{"compound": "HfGaF5", "space_group": "C2/c", "method": "DFT (r2SCAN)", "formation energy [eV per atom]": -3.31}
{"compound": "Cu8Y6P8O3", "space_group": "C222", "method": "DFT (r2SCAN)", "formation energy [eV per atom]": -1.38}
{"compound": "Sc4CSe", "space_group": "C2/c", "method": "DFT (r2SCAN)", "formation energy [eV per atom]": -0.86}
{"compound": "Zn2IrHf", "space_group": "Pmmn", "method": "DFT (r2SCAN)", "formation energy [eV per atom]": -0.55}
{"compound": "Mg5Sc7", "space_group": "Cm", "method": "DFT (r2SCAN)", "formation energy [eV per atom]": 0.00}
{"compound": "Pt2IrRhLa8", "space_group": "P2/m", "method": "DFT (r2SCAN)", "formation energy [eV per atom]": -0.73}
{"compound": "PtLa4", "space_group": "I4/m", "method": "DFT (r2SCAN)", "formation energy [eV per atom]": -0.48}
{"compound": "CrGaTl2Cl6", "space_group": "P-1", "method": "r2SCAN+U+rVV10", "formation energy [eV per atom]": -1.19}
{"compound": "IrTa2S6", "space_group": "C2/m", "method": "r2SCAN+rVV10", "formation energy [eV per atom]": -0.93}
{"compound": "Ni2YSi2", "space_group": "I4/mmm", "method": "DFT (r2SCAN)", "formation energy [eV per atom]": -0.87}
{"compound": "HfLa2LiS5", "space_group": "Cmc21", "method": "DFT (r2SCAN)", "formation energy [eV per atom]": -2.12}
{"compound": "Tl4Mn3InF12", "space_group": "Im-3m", "method": "r2SCAN+U", "formation energy [eV per atom]": -2.46}